First-principles data

Q: What does PBEsol give for Ti3VO8 (#12)?
A: The largest local spin magnetic moment μ_spin is 0.664 μ_B.

Task: estimate the PBE result for Lu5Ni19B6 (P6/mmm).
Answer: largest local spin magnetic moment μ_spin 0.000 μ_B